r²SCAN+rVV10 run on amorphous Si2N2O surface with NH2, OH and NH densities of 1.7, 3.4 and 3.4 nm⁻², respectively, surface N atom (bonded to 2 H and Si, and to C of the adsorbate; donating an H bond to N; 0.6 Å below the adsorbate-free surface's top heavy atom) beside intact adsorbed acetone, coverage 0.85 per nm² (remark: one small patch, and a learned potential made the glass; the surface is metastable, as it has a lower form) finished: d_N-H = 1.02 angstrom, d_N-Si = 2.09 angstrom, substrate–adsorbate bond distance d(N–C) = 1.48 angstrom, d(H···N) of the donated H-bond = 2.17 angstrom